crystal & case & method & remark & result \\
\hline
a free-standing (001) film of 6 cation layers cut from tetragonal (P42/nmc) Hf0.5Zr0.5O2 & indexed on a 3.6 × 3.6 × 5.2 Å cell, Hf and Zr in alternate planes, with 1 NH3 taken up on each face per 26 Å² cell & one-shot HSE06 on r2SCAN+rVV10 orbitals and geometries & not checked against measurements; the film left that phase as it relaxed, and what it became depends on the search; the bare film is only metastable & reaction energy per NH$_{3}$ taken up by the bare film (negative if exothermic) -1.436 eV \\
unsupported 6-cation-layer ZrO$_{2}$ (001) slab cleaved from the antipolar Pbca phase & indexed on a 10.1 × 5.3 × 5.1 Å cell, with 2 HF taken up on each face per 53 Å² cell & r2SCAN+rVV10 & not checked against measurements; the bare film is only metastable & reaction energy per HF taken up by the bare film (negative if exothermic) -2.872 eV \\